amorphous SiO2 with one OH group to six Si (modelled as Si36O75H6), one Kr atom, at one cell's bottleneck, in a ring of 10 Si and 10 O atoms, centred 0.55 Å from the nearest atom of the undisturbed glass, closest contact Kr to H 2.52 Å by transition-state theory on r2SCAN+rVV10 (remark: not checked against measurements; the glass is a bond-switching model; uncertain by an order of magnitude or more; a real film may be far more permeable) => base-10 logarithm of the gas permeability of that cell in mol/(m·s·Pa) at 200 °C in the dilute limit -38.2, base-10 logarithm of the gas permeability of that cell in mol/(m·s·Pa) at 400 °C in the dilute limit -31.1
porous organosilica glass (SiCOH) with Me/Si = 2/3 (simulation cell: Si27C18O45H54), one CO2 molecule by transition-state theory on PBE0-D3(BJ) on r2SCAN+rVV10 geometries (remark: not checked against measurements; the glass is a bond-switching model; may hold only below about 10^5 Pa; uncertain by an order of magnitude or more; a real film may be far more permeable; in some cells the gas only turns or shifts at the saddle, or the top is approximate, as no saddle converged, or a lower path may be missing, or one of the path's saddles is unconfirmed, so the barrier may be too low) => common logarithm of the infinite-dilution permeability in mol m⁻¹ s⁻¹ Pa⁻¹ at T = 25 °C (median of 5 supercells) -11.2
Si40O40N18C10H14 model of amorphous SiOCN with 11 at.% hydrogen, one Xe atom by transition-state theory on r2SCAN on r2SCAN+rVV10 geometries (remark: not checked against measurements; the glass is a bond-switching model; may hold only below about 10^4 Pa; uncertain by an order of magnitude or more; a real film may be far more permeable) => common logarithm of the infinite-dilution permeability in mol m⁻¹ s⁻¹ Pa⁻¹ at T = 25 °C (median of 5 supercells) -62.0
carbon-doped oxide (SiCOH) with one CH3 per Si (amorphous Si22C22O33H66 model), one Xe atom by transition-state theory on rev-vdW-DF2 on r2SCAN+rVV10 geometries (remark: not checked against measurements; the glass is a bond-switching model; uncertain by an order of magnitude or more; a real film may be far more permeable; in some cells what the saddle joins is unconfirmed, or the barrier is only a lower bound for its path, or one of the path's saddles is unconfirmed, so the barrier may be too low, or a lower path may be missing, or the top is approximate, as no saddle converged) => common logarithm of the infinite-dilution permeability in mol m⁻¹ s⁻¹ Pa⁻¹ at T = 25 °C (median of 5 supercells) -23.0, common logarithm of the infinite-dilution permeability in mol m⁻¹ s⁻¹ Pa⁻¹ at T = 200 °C (median of 5 supercells) -19.7, common logarithm of the infinite-dilution permeability in mol m⁻¹ s⁻¹ Pa⁻¹ at T = 400 °C (median of 5 supercells) -18.0